{"compound": "MnRh2Sc", "space_group": "P4/mmm, tetragonal", "system": "substitutional Ag impurity at the Rh site, 1 in every 16 substituted", "method": "DFT (PBEsol)", "average DOS within approximately ±0.4 eV of the Fermi level [states/eV per atom]": 0.493, "electron spin polarization in an energy window around EF [%]": 30.14, "net spin magnetisation per cell [μ_B]": 34.99, "highest spin magnetic moment among all atomic sites [μ_B]": 3.741}
{"compound": "AlB2-type yttrium diboride", "system": "substitutional Na impurity at the Y site, 1 in every 8 substituted", "method": "LDA (VWN)", "average DOS within approximately ±0.4 eV of the Fermi level [states/eV per atom]": 0.303}
{"compound": "As3Ge3Sc10", "space_group": "P-62m, hexagonal", "system": "neutral Sc vacancy (next to 3 As, 2 Ge and 10 Sc), 32 atoms/cell", "method": "vdW-DF2", "average DOS within approximately ±0.4 eV of the Fermi level [states/eV per atom]": 0.787}
{"compound": "Hf3Se7TeZr", "space_group": "P3m1, trigonal", "system": "neutral Hf vacancy (site 2 of 3), 36 atoms/cell", "method": "optB86b-vdW", "average DOS within approximately ±0.4 eV of the Fermi level [states/eV per atom]": 0.347}
{"compound": "AgMo7", "space_group": "C2/m, monoclinic", "system": "substitutional Au impurity at the Ag site, 1 in every 4 substituted", "method": "WC", "average DOS within approximately ±0.4 eV of the Fermi level [states/eV per atom]": 0.741}
{"compound": "luzonite (AsCu3S4)", "system": "substitutional Mg impurity at the Cu site (site 1 of 2), 1 in every 15 substituted", "method": "DFT-LDA", "average DOS within approximately ±0.4 eV of the Fermi level [states/eV per atom]": 0.276}
{"compound": "Ta2Nb2V3C7", "space_group": "R-3m", "system": "Pb substituting for V (site 2 of 2), 16.7% Pb", "method": "r2SCAN meta-GGA", "average DOS within approximately ±0.4 eV of the Fermi level [states/eV per atom]": 0.411}
{"compound": "MoNb2TaW4", "space_group": "Pmmm, orthorhombic", "system": "neutral W-on-Nb antisite defect, 32 atoms/cell", "method": "HISS", "average DOS within approximately ±0.4 eV of the Fermi level [states/eV per atom]": 0.408}
{"compound": "SnTi3", "space_group": "Pm-3n, cubic", "system": "substitutional In impurity at the Sn site, 1 in every 8 substituted", "method": "HSE06 hybrid DFT", "average DOS within approximately ±0.4 eV of the Fermi level [states/eV per atom]": 1.096}
{"compound": "Ge3Si5Ti3Zr", "space_group": "P2, monoclinic", "method": "DFT (PBEsol)", "average DOS within approximately ±0.4 eV of the Fermi level [states/eV per atom]": 0.372}
{"compound": "Ga3Nb10Sn3", "space_group": "P1, triclinic", "method": "r2SCAN+SOC", "average DOS within approximately ±0.4 eV of the Fermi level [states/eV per atom]": 0.588}
{"compound": "Co7Fe2Sc3", "space_group": "R-3m, rhombohedral", "system": "substitutional Cu impurity at the Fe site, 1 in every 6 substituted", "method": "SOGGA", "average DOS within approximately ±0.4 eV of the Fermi level [states/eV per atom]": 1.170, "electron spin polarization in an energy window around EF [%]": -42.81, "net spin magnetisation per cell [μ_B]": 32.85, "highest spin magnetic moment among all atomic sites [μ_B]": 2.287}